Calculated properties

Calculations on an O atom (neighbours Ga at 1.86 Å (which has 4 O), In at 2.05 Å (5 O), In at 2.28 Å (6 O), In at 2.57 Å (6 O); 2.08 Å from the defect) at an O vacancy (charge +2; the missing O was bonded to 2 In and 1 Ga; nearest metals In at 2.0 Å, In at 2.2 Å, Ga at 2.3 Å, In at 3.6 Å and Zn at 3.8 Å) in amorphous oxide with a metal composition of In:Ga:Zn = 10:1:1 with LAK with a full core hole on r2SCAN geometries (remark: such values missed their lab check; a learned potential made the glass; includes a lasting rearrangement of the glass) yield a shift of the onset of the O K-edge absorption (relative to the same atom without the defect) of -0.77 eV and a shift of the centroid of the O K-edge absorption (relative to the same atom without the defect) of 0.05 eV.

With r2SCAN+rVV10, we obtain for SiH3 adsorbed on a free monolayer of MoS2 (coverage 0.72 per nm², intact) (remark: not checked against measurements; the gap nearly closes, so it's sensitive to the cell and method) an adsorption energy (negative if bound) of -0.50 eV.

With ωB97M-V//ωB97X-D3(BJ), we obtain for the gas-phase DEA reaction CF3COF + e⁻ → CF3CO + F⁻ (parent molecule: trifluoroacetyl fluoride) (remark: not checked against measurements) a thermochemical threshold energy at 0 K of 1.77 eV.

Calculations on the binding of HO2⁻ to [Cu(HO2)(H2O)4]⁺ in water to form [Cu(HO2)2(H2O)3] and H2O (ligand, in any protonation state: peroxide) with LC-ωPBE-D3(BJ)/SMD//B3LYP-D4 with no outer waters (remark: the same calculation in ωB97M-V/SMD missed its lab check; the method's mean absolute error on like measurements is 8.8 log units) yield a log10 of the binding constant at 25 °C of 11.7.

Calculations on a Si atom (bonded to 4 N) of gaseous tetrakis(dimethylamino)silane (Si(NMe2)4) (molecule in vacuo) with HSE06 ΔSCF on r2SCAN+rVV10 geometries yield a core-level Si 2p3/2 binding energy (from the vacuum level, calibrated to one measured line) of 106.15 eV and a core-level Si 2p3/2 binding-energy shift (relative to Si bonded to 4 H in gaseous SiH4) of -0.95 eV.

Calculations on a Ga atom (with a share of the trapped electrons; neighbours O at 1.87, 1.95 and 2.02 Å; nearest metal Ga at 2.56 Å; 1.48 Å from the defect) at an O vacancy (charge 0; the missing O was bonded to 3 Ga; nearest metals Ga at 1.5 Å, Ga at 1.6 Å, Ga at 2.3 Å, In at 3.1 Å and Ga at 3.4 Å) in amorphous In-Ga-O with In:Ga = 1:5 with r²SCAN (remark: a learned potential made the glass) yield a gain of s electrons in the atom's sphere (relative to the same atom without the defect) of 0.13.

With r2SCAN+rVV10 on rescaled r2SCAN geometries, we obtain for the bound vacancy–oxygen pair in cubic tungsten (Im-3m, #229) (remark: not checked against measurements) a log10 of the vacancies per host atom needed to trap half of the O (100 °C) of -46.8, a log10 of the vacancies per host atom needed to trap half of the O (400 °C) of -26.2 and a log10 of the vacancies per host atom needed to trap half of the O (800 °C) of -16.6.

With r2SCAN+rVV10, we obtain for Al(NMe2)3 adsorbed on bare RuAl(110) (coverage 1.00 × 10¹⁴ cm⁻², molecular state) (remark: some Bader basins are ill defined) a net Bader charge on the adsorbate of 0.13 e.

Calculations on the gas-phase ion-pair formation e⁻ + ZnMe(SH) → ZnMe⁺ + SH⁻ + e⁻ with CCSD(T)//ωB97X-D3(BJ) (remark: not checked against measurements) yield a thermochemical threshold energy at 0 K of 8.76 eV.

Calculations on Ca-doped antipolar orthorhombic Pbca ZrO2 with 6.25% Ca on the cation sites and 3.12% charge-compensating O vacancies on the O sites (relaxed lattice parameters and positions (zero stress), one Zr30Ca2O62 SQS, no configurational averaging) with r2SCAN+rVV10 yield an effective coordination number of Ca of 5.8, a mean bond length of Ca of 2.315 Å, an effective coordination number of Zr of 6.6, a mean bond length of Zr of 2.142 Å, an effective coordination number of O of 3.4 and a mean bond length of O of 2.145 Å.

With LAK on r2SCAN geometries, we obtain for an O vacancy (charge +1; the missing O was bonded to 2 In and 2 Zn; nearest metals Zn at 2.0 Å, In at 2.0 Å, In at 2.1 Å, Zn at 2.2 Å and Zn at 3.1 Å) in amorphous oxide with a metal composition of In:Ga:Zn = 5:1:6 (remark: not checked against measurements; a learned potential made the glass; it may ionize in a larger cell; this form is never the stable one in HSE06) a standard deviation of the whole ESR pattern from In, Ga and H hyperfine splittings of 136.1 mT, a standard deviation of the whole ESR pattern from In, Ga and H hyperfine splittings (without the nucleus that adds most) of 26.0 mT and a participation ratio of the spin (as a share of a cell of about 160 atoms) of 0.074.

With LAK on r2SCAN geometries, we obtain for the 36 In atoms in amorphous In-Zn-O with In:Zn = 1:1 (quenched, defect-free, sample ID 3) (remark: such values missed their lab check, which had only other elements; a learned potential made the glass) a mean size of the quadrupole coupling C_Q of ¹¹⁵In (over all) of 195 MHz, a mean size of the quadrupole coupling C_Q of ¹¹⁵In (over the 15 bonded to 5 O) of 219 MHz and a mean size of the quadrupole coupling C_Q of ¹¹⁵In (over the 21 bonded to 6 O) of 178 MHz.

With rev-vdW-DF2//r2SCAN+rVV10, we obtain for dichlorobis(cyclopentadienyl)hafnium adsorbed on a full inhibitor layer of acetylacetone (enol) (bound by Hacac + OH* → C5H7O2* + H2O; 3.3 per nm²) on amorphous HfO2 surface with an OH density of 6.7 nm⁻² (surface cell area 1.19 nm²) (remark: not checked against measurements; one patch of a glass that a learned potential made) a molecular adsorption energy (negative if bound) of -0.62 eV.

Calculations on P at the Σ9 (221)[1-10] symmetric tilt grain boundary in fcc Rh (interstitial, 2.31 solute atoms per nm²) with r2SCAN + Landauer transport (remark: this method missed its lab check on pure metals' clean boundaries; may not be converged) yield a specific resistance added to the clean boundary's of 0.078 fΩ m², a specific resistance of 0.482 fΩ m², a mean electron reflection probability of 52.1 % and a Landauer conductance per area of 1.080 ×10¹⁵ S/m².

Calculations on GaN (P63mc) with Si on 2.78% of the N sites (1.2×10²¹ cm⁻³) (periodic array of neutral dopants, at the undoped r2SCAN lattice, no spin-orbit coupling) with TASK on r2SCAN geometries (remark: not checked against measurements) yield a magnetic moment per dopant of 1 μB, a magnetic moment on Si of 0.20 μB and a magnetic moment on Si's neighbors of 0.15 μB.

With r2SCAN + Kubo-Greenwood on PBEsol geometries, we obtain for Zr randomly substituted for Si in orthorhombic zirconium monosilicide (Cmcm, #63) (mean over directions with stationary atoms, defect-to-lattice-site ratio 6.2:100, or 12% of the silicon positions) (remark: not checked against measurements) a residual resistivity of 172 μΩ cm and a residual resistivity per defect concentration of 28 μΩ cm per % of sites.